Computed values

We ran OFR2 on hexagonal GeTiZr (space group P-62m, No. 189) and found that its density of states within about 0.4 eV of the Fermi energy is 0.747 states/eV per atom.